Calculated properties

At the HSE06 level, W on Hf's site in HfO2 in Pca21 (net spin 1 μB at charge -3 and 0 μB at charge -4) (remark: such values missed their lab check) shows an energy released on relaxing charge state -3 from the equilibrium geometry of charge state -4 to its own of 1.19 eV, a Huang–Rhys factor for lattice relaxation after the charge-state change -4 → -3, evaluated in charge state -3 of 56, an effective phonon energy ħΩ in charge state -3, along the -3/-4 configuration coordinate of 17 meV, an energy released on relaxing charge state -4 from the equilibrium geometry of charge state -3 to its own of 0.98 eV, a Huang–Rhys factor for lattice relaxation after the charge-state change -3 → -4, evaluated in charge state -4 of 48 and an effective phonon energy ħΩ in charge state -4, along the -3/-4 configuration coordinate of 16 meV.